Calculated properties

Calculations on HCl on the Si-terminated (111) surface of CoSi2 precovered with 5.4 N/nm² (1.12 nm² cell) with optB88-vdW//rev-vdW-DF2 (remark: the same calculation in rev-vdW-DF2 missed its lab check on clean surfaces; the surface itself rearranges; the layer rearranges into a lower form than its reference; an adsorbed state may be short-lived; only a state on top of the layer, and a chemisorbed one may have been missed; may include a further rebuilding of the surface; the layer is metastable) yield an adsorption energy (negative if bound) of -0.26 eV. Calculations on TaBr5 on the Si-terminated (10-12) surface of TaSi2 precovered with 6.5 I/nm² (1.53 nm² cell) with rev-vdW-DF2 (remark: this method missed its lab check on clean surfaces; the surface itself rearranges; an adsorbed state may be short-lived; the search may have missed a lower arrangement of the layer) yield an adsorption energy (negative if bound) of -0.61 eV. Calculations on O3 on GaN(0001) with F:top-Ga = 3:4 (coverage 0.95 per nm², intact) with HSE06-D3//r2SCAN+rVV10 (remark: not checked against measurements; the gap nearly closes, so it's sensitive to the cell and method; the slab has an unscreened polarization field; a bond of the surface opens) yield an adsorption energy (negative if bound) of -0.21 eV. With RPBE-D3//r2SCAN+rVV10, we obtain for O2 on chlorinated α-Al2O3(0001) whose surface carries 5.1 terminal Cl and 5.1 bridging OH groups per square nanometre (coverage 0.73 per nm², intact) (remark: not checked against measurements) an adsorption energy (negative if bound) of -0.08 eV. Calculations on GaCl3 on Si(111) whose top Si atoms each carry one H (coverage 0.87 per nm², intact) with HSE06-D3//r2SCAN+rVV10 (remark: not checked against measurements; counts from the monomer, though the vapour can be largely dimers) yield an adsorption energy (negative if bound) of -0.72 eV. With rev-vdW-DF2//r2SCAN+rVV10, we obtain for PH3 adsorbed on AlN(10-10), with one F on each top Al and one H on each top N (coverage 1.08 per nm², intact) (remark: not checked against measurements) an adsorption energy (negative if bound) of -0.35 eV. With ωB97M-V//r2SCAN+rVV10, we obtain for ZnEt2 adsorbed on hydroxylated monoclinic ZrO2(001), with 7.5 bridging OH per nm² (coverage 0.93 per nm², intact) (remark: not checked against measurements) an adsorption energy (negative if bound) of -1.20 eV. Calculations on Hf(NEtMe)4 adsorbed on fluorinated β-Ga2O3(010), with 2.9 terminal F and 8.7 bridging F per nm² (coverage 0.49 per nm², intact) with ωB97M-V//r2SCAN+rVV10 (remark: not checked against measurements; the surface is metastable, as it has a lower form; a bond of the surface opens) yield an adsorption energy (negative if bound) of -3.87 eV. Calculations on N2O adsorbed on Ir(111) precovered with 2.5 Me-amd per nm² (1.61 nm² cell, Me-amd: N,N'-dimethylacetamidinate) with RPBE//rev-vdW-DF2 (remark: the same calculation in rev-vdW-DF2 missed its lab check on clean surfaces) yield an adsorption energy (negative if bound) of -0.05 eV. With optB88-vdW//rev-vdW-DF2, we obtain for Mo(N(CH3)2)4 adsorbed on Mo(321) precovered with 10.8 NH per nm² (1.67 nm² cell) (remark: the same calculation in rev-vdW-DF2 missed its lab check on clean surfaces) an adsorption energy (negative if bound) of -0.89 eV. With RPBE//rev-vdW-DF2, we obtain for CH3CHO on Al-terminated NiAl(100) (remark: the same calculation in rev-vdW-DF2 missed its lab check) an adsorption energy (negative if bound) of -1.64 eV and a formation energy (against CH4(g), H2O(g) and H2(g)) of 1.07 eV. Calculations on CH3OH(ads) on Ru(0001) at a preadsorbed hfac coverage of 1.3 nm⁻² (1.59 nm² cell, hfac: hexafluoroacetylacetonate) with optB88-vdW//rev-vdW-DF2 (remark: the same calculation in rev-vdW-DF2 missed its lab check on clean surfaces) yield an adsorption energy (negative if bound) of -1.24 eV. Calculations on ScCp2Cl adsorbed on Al/Sc-terminated Al3Sc(111) precovered with 5.4 C2H5 per nm² (2.03 nm² cell) with rev-vdW-DF2 (remark: this method missed its lab check on clean surfaces) yield an adsorption energy (negative if bound) of -0.71 eV. Calculations on AlH3(N(CH3)3) adsorbed on Al-terminated RuAl(100) precovered with 2.5 Me-amd per nm² (1.61 nm² cell, Me-amd: N,N'-dimethylacetamidinate) with RPBE//rev-vdW-DF2 (remark: the same calculation in rev-vdW-DF2 missed its lab check on clean surfaces) yield an adsorption energy (negative if bound) of 0.08 eV. Calculations on chd adsorbed on Rh(111) precovered with 2.5 Me-amd per nm² (1.57 nm² cell, Me-amd: N,N'-dimethylacetamidinate, chd: 1,3-cyclohexadiene) with r2SCAN+rVV10//rev-vdW-DF2 (remark: the same calculation in rev-vdW-DF2 missed its lab check on clean surfaces; the slab's lower magnetic state isn't used) yield an adsorption energy (negative if bound) of -2.25 eV. With optB88-vdW//rev-vdW-DF2, we obtain for TiBr4 on CH3CH(CH2)CH3-covered, Al-terminated Al3Ti(110) (CH3CH(CH2)CH3 coverage 3.6 nm⁻²) (1.4 nm² cell) (remark: the same calculation in rev-vdW-DF2 missed its lab check on clean surfaces; the program warned about an electronic state; an adsorbed state may be short-lived) an adsorption energy (negative if bound) of -0.91 eV.